{"compound": "stannite Cu₂CdGeSe₄", "space_group": "I-42m", "system": "N_Se, 1 out of 16", "method": "PBEsol", "substitution energy E_sub [eV]": 1.81}
{"compound": "rhombohedral MoNi₂Si₃", "space_group": "R3m", "system": "W_Mo, 1 out of 4", "method": "BEEF-vdW", "remark": "doubtful: it includes the strain energy of another functional's geometry", "substitution energy E_sub [eV]": 0.41}
{"compound": "TiPtTe4", "space_group": "P-3m1", "system": "Bi substituting for Pt, 1 in 4", "method": "r2SCAN", "remark": "doubtful: it includes the strain energy of another functional's geometry", "substitution energy E_sub [eV]": 2.03}
{"compound": "KSrSb", "space_group": "P63/mmc", "system": "Cs substituting for K, 1 in 16", "method": "r²SCAN+rVV10", "substitution energy E_sub [eV]": 0.30}
{"compound": "orthorhombic Ba₂Ag₄SbAs₃", "space_group": "C222", "system": "Sn_As (5-fold site), 1 out of 9", "method": "r2SCAN", "remark": "doubtful: it includes the strain energy of another functional's geometry", "substitution energy E_sub [eV]": 0.88}
{"compound": "monoclinic La₈RuIrPt₂", "space_group": "P2/m", "system": "Ag_Pt, 1 out of 8", "method": "MACE-MPA-0 (machine-learned potential)", "substitution energy E_sub [eV]": 2.40}
{"compound": "rhombohedral ordered Sn₀.₃Ge₀.₁Si₀.₆", "space_group": "R3m", "system": "In_Sn (site 2 of 3), 1 out of 12", "method": "HSE06", "remark": "doubtful: it includes the strain energy of another functional's geometry", "substitution energy E_sub [eV]": 0.42}
{"compound": "monoclinic Ag₂ZnSiO₄", "space_group": "Pc", "system": "Cr_Si, 1 out of 4", "method": "r2SCAN", "remark": "doubtful", "substitution energy E_sub [eV]": 3.22}